ZnBeO2 [Pna21]; r2SCAN, harmonic; lowest optical phonon frequency ω_opt(Γ) in r2SCAN (< 0 if imaginary) 128 1/cm; frequency of the top phonon branch at Γ at the r2SCAN level, ignoring LO-TO splitting 816 1/cm; lowest phonon frequency at cell-doubling wave vectors from r2SCAN (negative values denote imaginary modes) 99 1/cm; r2SCAN most negative phonon frequency (0 if no imaginary modes) 0 1/cm; r²SCAN maximum phonon frequency ω_max 917 1/cm; mean phonon wavenumber at the r²SCAN level 464 1/cm
BiAl₂Sb [P-4m2]; r2SCAN+rVV10, harmonic; lowest optical phonon frequency ω_opt(Γ) in r2SCAN (< 0 if imaginary) 56 1/cm; frequency of the top phonon branch at Γ at the r2SCAN level, ignoring LO-TO splitting 334 1/cm; lowest phonon frequency at cell-doubling wave vectors from r2SCAN (negative values denote imaginary modes) 37 1/cm; r2SCAN most negative phonon frequency (0 if no imaginary modes) 0 1/cm; r²SCAN maximum phonon frequency ω_max 335 1/cm; mean phonon wavenumber at the r²SCAN level 185 1/cm
BaBF₅ [Pmn2₁]; r2SCAN, harmonic; lowest optical phonon frequency ω_opt(Γ) in r2SCAN (< 0 if imaginary) -16 1/cm; frequency of the top phonon branch at Γ at the r2SCAN level, ignoring LO-TO splitting 1167 1/cm; lowest phonon frequency at cell-doubling wave vectors from r2SCAN (negative values denote imaginary modes) 18 1/cm; r²SCAN maximum phonon frequency ω_max 1246 1/cm
AgBTeS [Cc]; r2SCAN, harmonic; lowest optical phonon frequency ω_opt(Γ) in r2SCAN (< 0 if imaginary) 38 1/cm; frequency of the top phonon branch at Γ at the r2SCAN level, ignoring LO-TO splitting 637 1/cm; lowest phonon frequency at cell-doubling wave vectors from r2SCAN (negative values denote imaginary modes) -4 1/cm; r²SCAN maximum phonon frequency ω_max 658 1/cm
MnNb2O6 [Pbcn]; harmonic phonons (r2SCAN, with PBEsol+U's Born charges); lowest optical phonon frequency ω_opt(Γ) in r2SCAN (< 0 if imaginary) 68 1/cm; frequency of the top phonon branch at Γ at the r2SCAN level, ignoring LO-TO splitting 838 1/cm; lowest phonon frequency at cell-doubling wave vectors from r2SCAN (negative values denote imaginary modes) 39 1/cm; r2SCAN most negative phonon frequency (0 if no imaginary modes) 0 1/cm; r²SCAN maximum phonon frequency ω_max 843 1/cm; mean phonon wavenumber at the r²SCAN level 366 1/cm
AlIn₂N₃ [Cmc2₁]; r2SCAN, harmonic; lowest optical phonon frequency ω_opt(Γ) in r2SCAN (< 0 if imaginary) 106 1/cm; frequency of the top phonon branch at Γ at the r2SCAN level, ignoring LO-TO splitting 696 1/cm; lowest phonon frequency at cell-doubling wave vectors from r2SCAN (negative values denote imaginary modes) 77 1/cm; r2SCAN most negative phonon frequency (0 if no imaginary modes) 0 1/cm; r²SCAN maximum phonon frequency ω_max 753 1/cm; mean phonon wavenumber at the r²SCAN level 397 1/cm
Cu₂CaSiSeS₃ [Cm]; r2SCAN, harmonic; lowest optical phonon frequency ω_opt(Γ) in r2SCAN (< 0 if imaginary) 56 1/cm; frequency of the top phonon branch at Γ at the r2SCAN level, ignoring LO-TO splitting 515 1/cm; lowest phonon frequency at cell-doubling wave vectors from r2SCAN (negative values denote imaginary modes) -9 1/cm; r²SCAN maximum phonon frequency ω_max 543 1/cm
CuLuSrS₃ [Cmcm]; r2SCAN, harmonic; lowest optical phonon frequency ω_opt(Γ) in r2SCAN (< 0 if imaginary) 55 1/cm; frequency of the top phonon branch at Γ at the r2SCAN level, ignoring LO-TO splitting 308 1/cm; lowest phonon frequency at cell-doubling wave vectors from r2SCAN (negative values denote imaginary modes) -12 1/cm; r2SCAN most negative phonon frequency (0 if no imaginary modes) -12 1/cm; r²SCAN maximum phonon frequency ω_max 308 1/cm
Al₄GeSb₂Te [I-42m]; r2SCAN+rVV10, harmonic; lowest optical phonon frequency ω_opt(Γ) in r2SCAN (< 0 if imaginary) 72 1/cm; frequency of the top phonon branch at Γ at the r2SCAN level, ignoring LO-TO splitting 363 1/cm; lowest phonon frequency at cell-doubling wave vectors from r2SCAN (negative values denote imaginary modes) 51 1/cm; r2SCAN most negative phonon frequency (0 if no imaginary modes) 0 1/cm; r²SCAN maximum phonon frequency ω_max 377 1/cm; mean phonon wavenumber at the r²SCAN level 201 1/cm
Hf₃Sc₅N₈ [R-3m], element: N; r2SCAN, harmonic; lowest optical phonon frequency ω_opt(Γ) in r2SCAN (< 0 if imaginary) 131 1/cm; frequency of the top phonon branch at Γ at the r2SCAN level, ignoring LO-TO splitting 618 1/cm; lowest phonon frequency at cell-doubling wave vectors from r2SCAN (negative values denote imaginary modes) 98 1/cm; r2SCAN most negative phonon frequency (0 if no imaginary modes) 0 1/cm; r²SCAN maximum phonon frequency ω_max 618 1/cm; mean phonon wavenumber at the r²SCAN level 366 1/cm
AgLaOTe [P4/nmm], element: Ag; r2SCAN, harmonic; lowest optical phonon frequency ω_opt(Γ) in r2SCAN (< 0 if imaginary) 47 1/cm; frequency of the top phonon branch at Γ at the r2SCAN level, ignoring LO-TO splitting 406 1/cm; lowest phonon frequency at cell-doubling wave vectors from r2SCAN (negative values denote imaginary modes) 31 1/cm; r2SCAN most negative phonon frequency (0 if no imaginary modes) 0 1/cm; r²SCAN maximum phonon frequency ω_max 498 1/cm; mean phonon wavenumber at the r²SCAN level 160 1/cm
Bi₂Sr₂O₂S₃ [C2/m]; r2SCAN+rVV10, harmonic; lowest optical phonon frequency ω_opt(Γ) in r2SCAN (< 0 if imaginary) 53 1/cm; frequency of the top phonon branch at Γ at the r2SCAN level, ignoring LO-TO splitting 585 1/cm; lowest phonon frequency at cell-doubling wave vectors from r2SCAN (negative values denote imaginary modes) 27 1/cm; r2SCAN most negative phonon frequency (0 if no imaginary modes) 0 1/cm; r²SCAN maximum phonon frequency ω_max 603 1/cm; mean phonon wavenumber at the r²SCAN level 197 1/cm
ZnSrO₂ [Pnma]; r2SCAN, harmonic; lowest optical phonon frequency ω_opt(Γ) in r2SCAN (< 0 if imaginary) 42 1/cm; frequency of the top phonon branch at Γ at the r2SCAN level, ignoring LO-TO splitting 652 1/cm; lowest phonon frequency at cell-doubling wave vectors from r2SCAN (negative values denote imaginary modes) 30 1/cm; r2SCAN most negative phonon frequency (0 if no imaginary modes) 0 1/cm; r²SCAN maximum phonon frequency ω_max 655 1/cm; mean phonon wavenumber at the r²SCAN level 269 1/cm
V₂BC [Cmcm]; r2SCAN, harmonic; lowest optical phonon frequency ω_opt(Γ) in r2SCAN (< 0 if imaginary) 180 1/cm; frequency of the top phonon branch at Γ at the r2SCAN level, ignoring LO-TO splitting 825 1/cm; lowest phonon frequency at cell-doubling wave vectors from r2SCAN (negative values denote imaginary modes) 104 1/cm; r2SCAN most negative phonon frequency (0 if no imaginary modes) 0 1/cm; r²SCAN maximum phonon frequency ω_max 840 1/cm; mean phonon wavenumber at the r²SCAN level 449 1/cm
ZnCa₃O [Imma]; r2SCAN, harmonic; lowest optical phonon frequency ω_opt(Γ) in r2SCAN (< 0 if imaginary) 0 1/cm; frequency of the top phonon branch at Γ at the r2SCAN level, ignoring LO-TO splitting 341 1/cm; lowest phonon frequency at cell-doubling wave vectors from r2SCAN (negative values denote imaginary modes) 23 1/cm; r2SCAN most negative phonon frequency (0 if no imaginary modes) 0 1/cm; r²SCAN maximum phonon frequency ω_max 341 1/cm; mean phonon wavenumber at the r²SCAN level 176 1/cm
TiCuTlS₃ [Cmc2₁]; r2SCAN+rVV10, harmonic; lowest optical phonon frequency ω_opt(Γ) in r2SCAN (< 0 if imaginary) 31 1/cm; frequency of the top phonon branch at Γ at the r2SCAN level, ignoring LO-TO splitting 400 1/cm; lowest phonon frequency at cell-doubling wave vectors from r2SCAN (negative values denote imaginary modes) 20 1/cm; r2SCAN most negative phonon frequency (0 if no imaginary modes) 0 1/cm; r²SCAN maximum phonon frequency ω_max 407 1/cm; mean phonon wavenumber at the r²SCAN level 188 1/cm